DFT results

Calculations on a carbon substitutional on antimony in stibnite Sb2S3 (at the 4c position, 5 × S at ⟨d⟩ = 2.70 Å) with DD-RSH-CAM yield a nearest-neighbor C-S distance (charge state +1) of 1.69 Å, a distance of the C atom from the lattice site, charge +1 of 1.35 Å, a nearest-neighbor C-S distance (charge state 0) of 1.73 Å, a distance of the C atom from the lattice site, charge 0 of 1.25 Å, a nearest-neighbor C-S distance (charge state -1) of 1.72 Å and a distance of the C atom from the lattice site, charge -1 of 1.12 Å.